Simulation summary

* Cu (copper) in Fm3̄m, (100) cleavage through a layer of interstitial O, oxygen sheet concentration 3.92/nm², equivalent to 1 in every 4 primitive planar cells, neutral supercell, split at an interlayer distance of 1.79 Å: RPBE on rescaled r²SCAN geometries (remark: not checked against measurements) change in relaxed ideal work of fracture per O atom (energy at the new surface minus that in the bulk, negative if embrittling) -2.14 eV, relaxed (W_sep − W_sep,pure)/W_sep,pure -51.0 %, relaxed W_sep (total for the two surfaces) 1.22 J/m2
* 4H-SiC in P63mc, P on C's site next to vanadium (V, which isn't a vacancy) on Si's site, 4H polytype, charge 0, spin 1, on the quasi-cubic site of C and the quasi-cubic site of Si, about C3v symmetry, nucleus: Si with 4 C at 1.84 to 1.93 Å, 2.69 Å from the atom with the most spin, mean of 3 alike: PBEsol on HSE06 geometries spin density integrated over the atom's Voronoi cell 0.028 electrons
* the aqueous oxidation of the Si-Si bond of Si(OH)-Si at a corner of a ten-atom cage cut from silicon and capped with H, as on a (111) face (a cluster model of silicon) by H2O2 with HF, 3 further explicit waters, etchant at 1 mol/L, its parts already together, multistep oxidation: LC-ωPBE-D3(BJ)/SMD//B3LYP-D4 (remark: this method missed its lab check) overall free-energy barrier ΔG‡ (25 °C, largest climb from the reactants or any earlier minimum) 125.5 kJ/mol, log10 of the Eyring rate constant per bond (s⁻¹) at 25 °C and 1 M preassociated etchant -9.2
* dissociation of adsorbed CH₃OH into adsorbed CH₃O and H on O-precovered Ir(111) (9.7 O atoms per nm²), A = 1.03 nm²: RPBE//rev-vdW-DF2 (remark: the layer rearranges into a higher form than its reference, and a lower one may exist; the barrier may be too high, as the path starts above the reactants' lowest state; the search may have missed a lower arrangement of the layer) reverse barrier height, Eb,rev, from products at infinite separation on the surface 0.35 eV
* SnF₄(001), reaction Sn* + 4 F* + H2O(g) → Sn vacancy + SnF3(OH)(g) + HF(g) at a top Sn atom (originally bonded to 6 F), cell area 1.65 nm²: ωB97M-V//r²SCAN+rVV10 (remark: r2SCAN+rVV10 missed its lab check on which materials etch) overall ΔE per removed atom 4.49 eV
* amorphous InZnO_x (In/Zn = 1/5), O atom (bonded to 1 In and 3 Zn; 3.21 Å from the defect) at an O vacancy holding two H (charge +2; as one H on metal and a hydroxyl; the missing O was bonded to 4 Zn; nearest metals Zn at 1.9 Å, Zn at 2.0 Å, Zn at 2.2 Å, Zn at 2.4 Å and Zn at 2.7 Å): DFT-r2SCAN (remark: such values missed their lab check; a learned potential made the glass) ¹⁷O NMR quadrupolar coupling parameter C_Q -1.78 MHz, electric field gradient asymmetry parameter 0.61
* fluorinated α-Al₂O₃(0001) with 15.3×10¹⁴ F/cm², reaction Al* + 3 F* + 3 NH3(g) → Al vacancy + Al(NH2)3(g) + 3 HF(g) at a top Al atom (originally bonded to 3 O and 3 F), cell area 1.37 nm²: r²SCAN+rVV10 (remark: this method missed its lab check on which materials etch) overall ΔE per removed atom 7.91 eV
* thermal ALD of MoSi2 on Si-terminated hexagonal MoSi2(10-11) from Mo((CH3)3CN)2(N(CH3)2)2, then SiH3Cl, doses: 10 Pa for 2 s then 100 Pa for 10 s, with 5 s purges: a mean-field microkinetic model on rev-vdW-DF2 (worse than guessing on published processes) (remark: this model missed its lab check; growth from the precursor alone may be false; the model has no sink for the precursor's carbon, so any that stays limits growth; some by-products' volatility is assumed; saturation is unsure, as dense layers rebuild the surface; self-limited growth, with solid Si3N4 favoured) net Mo growth per cycle at 200 °C 0.22 atoms/nm², net Si growth per cycle at 200 °C 0.42 atoms/nm²
* AlH3(N(CH3)3) adsorbed on Mo(110) precovered with 2.3 acac per nm², 1.75 nm² cell, acac: acetylacetonate: optB88-vdW//rev-vdW-DF2 (remark: the same calculation in rev-vdW-DF2 missed its lab check on clean surfaces; it may split as it lands; an adsorbed state may be short-lived; the layer has a lower arrangement that the search missed; the clean surface's cell may differ in width) adsorption energy difference from the bare surface (positive if weaker) 0.73 eV
* Si₃H₈* → SiH₃SiH₂* + SiH₃* over NiSi(111) terminated by Ni and Si, cyclopentadienyl precoverage 1.9 nm⁻², A = 1.54 nm²: r²SCAN+rVV10//rev-vdW-DF2 (remark: not checked against measurements) reaction energy with each species adsorbed separately -1.69 eV
* freestanding (1̄11)-oriented monoclinic ZrO₂ (P21/c) thin film with a thickness of 6 cation layers, bare film, 1 Zr replaced by Hf per 44 Å², dopants one cation layer below the surface: one-shot HSE06 on r²SCAN+rVV10 orbitals and geometries (remark: not checked against measurements; the k-mesh can miss a band edge) ionization energy of the surface near the dopants 7.61 eV, ionization energy (IE) on the side opposite the dopants 7.59 eV, surface electron affinity on the side of the slab closer to the dopants 2.53 eV, EA (far face) 2.51 eV, calculated band gap (counting any surface states) 5.09 eV
* Nb single atom + V_S(top) in free-standing 1T-HfS₂ monolayer: r²SCAN+rVV10 (remark: this method missed its lab check) E_ads at the most favorable site, referenced to the isolated atom, positive for binding 5.07 eV, transition-state energy relative to the isolated atom, for passage through the sheet -2.31 eV, most favourable site energy per Nb atom relative to bulk Nb 1.70 eV, formation energy of the pass-through transition state, referenced to bulk Nb 4.45 eV, energy relative to an adatom on the pristine sheet at its deepest site -0.62 eV, saddle-point energy for permeation through the sheet, relative to an adatom on the pristine sheet 2.13 eV
* monoclinic HfO2 in P21/c, Al on Hf's site next to Ti on Hf's site, charge 0, spin 1/2, about C1 symmetry, nucleus: Ti with 7 O at 1.89 to 2.31 Å, part of the defect, 2.24 Å from the atom with the most spin: PBEsol on HSE06 geometries (remark: a lower, rearranged state exists) spin density integrated over the atom's Voronoi cell -0.022 electrons
* amorphous Ga2O3, O atom (bonded to 3 Ga; 3.44 Å from the defect) (the higher in coupling of 2 such) at an O vacancy (charge +2; the missing O was bonded to 3 Ga; nearest metals Ga at 2.1 Å, Ga at 2.2 Å, Ga at 3.0 Å, Ga at 3.1 Å and Ga at 3.3 Å): LAK on r²SCAN geometries (remark: such values missed their lab check; a learned potential made the glass) ¹⁷O NMR quadrupolar coupling parameter C_Q 4.79 MHz
* amorphous GaZnO_x (Ga/Zn = 2/1), O atom (bonded to 2 Ga and 1 Zn; 3.46 Å from the defect) at interstitial H (charge -1; as H on metal; nearest metals Ga at 1.6 Å, Zn at 1.8 Å, Ga at 2.9 Å, Ga at 3.2 Å and Zn at 3.2 Å): LAK on r²SCAN geometries (remark: such values missed their lab check; a learned potential made the glass; usually not the lowest form at this charge) ¹⁷O NMR quadrupolar coupling parameter C_Q 4.65 MHz
* p(2×2) asymmetric-dimer reconstruction of clean Ge(100), C atom (in C2H6N; bonded to 3 H and N; one of 2 alike) of the adsorbed product of the step ZrCp(NMe2)3 → Zr(C5H5)(NMe2)2* + NMe2*, surface coverage 0.78 nm⁻²: PBEsol ΔSCF on r²SCAN+rVV10 geometries (remark: its lab check passed, but had no case like this; the product may have lower forms) C 1s binding energy (referenced to the vacuum level of the adsorbate-free surface, calibrated to one measured line) 289.85 eV
* aqueous NbO(OH)₂-ONbO(OH)₂ + F⁻ reaction (Nb–O cleavage, Nb₂O₅ cluster model), 3 additional explicit water molecules, 1 M etchant, pathway in which the metal first binds the incoming group: B3LYP-D4/C-PCM (remark: this method missed its lab check; rough, as its top isn't a saddle; the metal has fewer neighbors than in many solids, so may react far more easily than its film; the metal may hold too few waters; ωB97M-V's barriers on metals are below measured ones; forms with a further bridge, which can be much lower, were left out) rise in G at 25 °C evaluated between the same two points as the ωB97M-V barrier 41.1 kJ/mol
* clean AlN(10-10), neutral As atom on N's site, 1.23 nm² cell: r²SCAN+rVV10 mean As–host bond length with As in the top atomic layer 2.41 Å, mean As–host bond length with As one atomic layer below the topmost layer 2.37 Å, mean host–As bond length, layer 4 2.41 Å, average As–host bond length for As in the sixth atomic layer 2.40 Å
* SiH3N(CH3)2 adsorbed on Ru/Si-terminated CsCl-type RuSi(110) precovered with 6.2 CO per nm², A = 0.97 nm²: rev-vdW-DF2 (remark: this method missed its lab check on clean surfaces; the surface itself rearranges; an adsorbed state may be short-lived) adsorption energy (negative values indicate binding) -1.45 eV
* reaction Rh(CH2CHCHCH2)(Cp)* → Rh(CH2CHCCH2)(Cp)* + H* on Rh(111): rev-vdW-DF2 (remark: this method missed its lab check; an adsorbate's ring lies on the surface, and has nearly left its metal) transition-state energy relative to the adsorbed reactant 0.65 eV
* gas-phase insertion Pt(MeCp)(CH3)3 + SiHCl → Pt(SiHClCH3)(MeCp)(CH3)2: transition-state theory with Eckart tunneling on PBE0-D3(BJ)//ωB97X-D3(BJ) (remark: the same calculation in ωB97M-V missed its lab check on rates; may be far slower at low pressure) log₁₀[k∞(100 °C)/(cm³ molec⁻¹ s⁻¹)] -14.9, log₁₀[k∞(200 °C)/(cm³ molec⁻¹ s⁻¹)] -15.1, log₁₀[k∞(300 °C)/(cm³ molec⁻¹ s⁻¹)] -15.1, log₁₀[k∞(400 °C)/(cm³ molec⁻¹ s⁻¹)] -15.1
* GaN(101̄0) surface terminated by one NH₂ per top-layer Ga and one H per top-layer N, reaction NH2* + H2S → SH* + NH3 (surface group's replacement), surface supercell of 0.99 nm²: rev-vdW-DF2//r²SCAN+rVV10 (remark: not checked against measurements; a higher saddle may lie on the way; the saddle covers only a later part of the step; the saddle covers only part of the step) reverse activation barrier measured from the adsorbed final state 1.26 eV
* amorphous indium gallium zinc oxide with an atomic ratio of In:Ga:Zn = 2:1:3, O atom (bonded to 1 In, 1 Ga and 2 Zn; 2.89 Å from the defect) at an O vacancy holding one H (charge +1; as H on metal; the missing O was bonded to 3 In and 1 Zn; nearest metals In at 2.0 Å, Zn at 2.3 Å, In at 2.4 Å, In at 2.5 Å and Zn at 2.8 Å): DFT-r2SCAN (remark: not checked against measurements; a learned potential made the glass; without the cell's charged background, about 0.2 eV higher per unit of positive charge; with the core hole its sign may differ) initial-state ΔBE(O 1s) vs. the O mean in the defect-free film 0.99 eV, change in the atom's initial-state O 1s binding energy on introducing the defect 0.27 eV
* reaction AlH3(N(CH3)3)* → AlH2(N(CH3)3)* + H* on Ru(0001) precovered with 3.1 Me-amd per nm², 1.59 nm² cell, Me-amd: N,N'-dimethylacetamidinate: RPBE//rev-vdW-DF2 (remark: the reactant is unbound in this method, so this means little) transition-state energy relative to the adsorbed reactant 0.18 eV
* rock-salt magnesia, vacancy-mediated carbon diffusion on the oxygen sublattice, path: the lowest for long-range travel, charge -2: DFT-HSE06 (remark: a rival form or path lies close; not checked against measurements) lowest principal value of the migration dipole tensor, P_saddle − ⟨P_ground⟩ with the ground state averaged over its orientations (positive when it dilates the lattice) -0.4 eV, middle eigenvalue of ΔP = P_saddle − ⟨P_ground state⟩, with ⟨ ⟩ the average over orientations (positive for lattice expansion) 3.5 eV, maximum eigenvalue of the elastic dipole difference P_saddle − ⟨Pgs⟩, with ⟨ ⟩ the average over orientations (positive = expansive) 23.0 eV
* anatase TiO2 in I41/amd, Mn on Ti's site, charge +1, spin 2, about Cs symmetry, nucleus: O with 3 Ti at 1.92 to 2.00 Å, 4.27 Å from the atom with the most spin, mean of 2 alike: DD-PBE0 on HSE06 geometries (remark: a lower, rearranged state exists; a state with opposed spins is lower; the ground state is unsure) ¹⁷O isotropic hyperfine coupling constant -1.91 MHz, axial component of the ¹⁷O hyperfine tensor, (A∥ − A_iso)/2 -1.84 MHz, ¹⁷O NQCC -1.09 MHz, spin density integrated over the atom's Voronoi cell 0.041 electrons
* gaseous CuF(vtms), name: fluoro(vinyltrimethylsilane)copper: G0W0@ωB97X-D3(BJ)//ωB97X-D3(BJ) (remark: not checked against measurements) binding energy of occupied level 1, counted from the highest, with levels of like energy grouped 9.3 eV, binding energy of occupied level 2, counted from the highest, with levels of like energy grouped 9.8 eV, binding energy of occupied level 3, counted from the highest, with levels of like energy grouped 9.9 eV, binding energy of occupied level 4, counted from the highest, with levels of like energy grouped 10.5 eV, binding energy of occupied level 5, counted from the highest, with levels of like energy grouped 10.6 eV, binding energy of occupied level 6, counted from the highest, with levels of like energy grouped 11.0 eV
* reactant complex of the gas-phase ligand exchange Cu(P(CH3)3)(acac) + SiH2Cl2 → Cu(P(CH3)3)Cl + SiH2ClOC(CH3)(CHC(CH3)(O)), singlet; acac: acetylacetonate: ωB97X-D3(BJ) Si–O distance (bond formed in the reaction) 2.00 Å, MBO(Si–O) for the bond formed during the reaction 0.46
* substitutional P on the Ge site with added H near the GeO₂/Ge(001) interface, located in Ge, interface 1 at a distance of 3.6 Å: HISS (remark: one site in one model; one charge is only metastable; the same calculation in HSE06 missed its lab check) defect level (+2/+1) above EV of germanium -0.31 eV, defect level (+1/0) above EV of germanium -0.05 eV
* (101) surface of α-cristobalite SiO₂ with 4.9 Q³ silanols per nm², reaction Sn-O-H* + GaMe3 → Sn-O-GaMe2* + CH4 (next cycle's ligand exchange; following O-H* + SnCl4 → O-SnCl3* + HCl and then O-SnCl3* + H2O → O-SnCl2(OH)* + HCl and then O-SnCl2(OH)* + H2O → O-SnCl(OH)2* + HCl and then O-SnCl(OH)2* + H2O → O-Sn(OH)3* + HCl; the grafted Sn is bonded to one O and one OH of the surface), simulation cell of area 1.63 nm²: transition-state theory on r²SCAN+rVV10 (remark: this method missed its lab check on barriers; the starting surface has a lower form) log10 of the rate constant (s⁻¹) for reaction from the adsorbed state at 400 °C 7.2
* Hf(NH₃)Cl₃/HfN(100) with mixed Hf/N termination: rev-vdW-DF2 shortest adsorbate-to-substrate Hf–N bond distance 2.18 Å, shortest Hf-Hf bond length at the adsorbate/surface interface 3.07 Å, shortest adsorbate-to-substrate Cl–Hf bond distance 2.59 Å, maximum Hf–Cl bond distance in the adsorbate 2.59 Å, length of the Hf–N bond in the adsorbed state 2.34 Å, maximum N–H bond distance in the adsorbate 1.03 Å
* C on Si's site with added H near the interface of nitrided SiO2 on the polar faces of 4H-SiC, 3.2 Å into 4H-SiC from interface 1, Si face (0001) of 4H-SiC against nitrided SiO₂: DFT-r2SCAN (remark: one site in one model; shallow levels aren't counted; the passivant doesn't stay bonded at the defect) stable charge state q at EF = EV (4H-SiC) 1 e, stable defect charge in the n-type limit (EF = E_CBM) of 4H-SiC -1 e